Within GGA-PBE, spinel CdIn2O4 (space group Fd-3m) (-3% biaxial strain in the (110) plane, other dimensions held) is found to have an average distance from each atom to its closest neighbor of 2.170 Å, a shortest In–X distance (X in the first shell) of 2.171 Å and a first-shell In bond distance (max.) of 2.185 Å.